First-principles data

Ta2WC3(110) [I4/mmm] (film thickness 8.8 Å) was studied in LDA, where its average DOS within approximately ±0.2 eV of the Fermi level equals 0.451 states/eV per atom.
Within r²SCAN+D3(BJ)-ATM, Ru6Al5P(001) [Immm] (film thickness 6.3 Å) is found to have an E_vac − EF of 4.74 eV.
An arsenic atom occupying a sulfur lattice site (As_S) in a sheet of ZrS2 (1/24 substitution) was studied in r²SCAN, where its E_vac − EF equals 6.55 eV.
Within r²SCAN+D3(BJ), a two-dimensional structure of MgSn3O4 [C2/m] (2 layers thick) is found to have a cleavage energy Ecl of 0.43 J/m².
Within PET-OMAD-S (machine-learned potential), Hf3C2 [C2/m] is found to have a cell volume per atom of 14.7 A^3/atom.
Within MS-PBEl, Ag4Hg2Sn2Se7S [Pm] is found to have a computed electronic band gap of 0.00 eV.
Within SOGGA, Heusler MnCo2Sn is found to have an average DOS within approximately ±0.4 eV of the Fermi level of 0.491 states/eV per atom, a spin polarisation of the electronic states near the Fermi level of 41.72 % and a highest spin moment of any atom of 3.168 μB. Measurements on MnCo2Sn (Fm-3m) find an ordered moment of 3.6 μB (L2_1, for Mn).
A neutral indium vacancy (V_In) (site 3 of 3) in In5GaSb6 [P2] (24-site supercell, all Δμ = 0 relative to the elemental phases) was studied in PBEsol, where its formation energy E_f equals 2.26 eV.
Within PBEsol, PtGeS [Pca21] is found to have a computed electronic band gap of 0.82 eV.
A lanthanum atom occupying a barium lattice site (La_Ba) (next to 12 Ba) in Ba3Sr [P-6m2] (1/27 substitution) was studied in PET-MAD-S 1.6 (machine-learned potential), where its energy of substitution equals 0.74 eV.
An iridium atom occupying a silicon lattice site (Ir_Si) in MgSiO3 ilmenite (1/14 substitution) was studied in r²SCAN (remark: doubtful: the run may have ended in a false, metastable or unconverged electronic or spin state), where its energy of substitution equals 7.62 eV.
Within r²SCAN, a neutral arsenic vacancy (V_As) in AlB3P3As [Pm] (32-site supercell, all Δμ = 0 relative to the elemental phases) is found to have a formation energy E_f of 2.78 eV.
A two-dimensional structure of TiS2 [R3m] (2 layers thick) was studied in r²SCAN+D3(BJ), where its mean NN distance equals 2.436 Å, its thickness t measured between outermost atomic centres equals 9.027 Å and its average layer-to-layer distance equals 6.031 Å.
The (11-20) surface of PdWP2 [P63/mmc] (8.5 Å film) was studied in PET-OMat-S (machine-learned potential), where its surface formation energy equals 1.47 J/m².
Within HSE06, a slab cut parallel to the (100) plane of CoZnSn (with a thickness of about 10 Å, orientation given in the ordered crystal's own axes) (remark: doubtful: a missing or small moment may come from starting with too little spin, or none) is found to have an E_vac − EF of 4.46 eV.
CsLiCdTe2(100) [I-4m2] (film thickness 6.9 Å) was studied in N12-SX, where its computed direct band gap equals 2.103 eV.